DFT results

Q: What does DFT-LDA give for the (001) surface of TiNbSi4 (C2/m) (7.2 Å film) (remark: doubtful: it includes the strain energy of another functional's geometry)?
A: The surface energy per unit area is 2.0 J/m2.

Q: What does HSE give for a (110)-oriented SnGe$_{2}$Se$_{2}$Te surface (Cmc2$_{1}$, #36) (film thickness 5.7 Å)?
A: The average nearest-neighbour interatomic distance is 2.603 Å, the vertical distance between the film's topmost and bottommost nuclei is 4.026 Å and the shortest interatomic contact is 2.496 Å.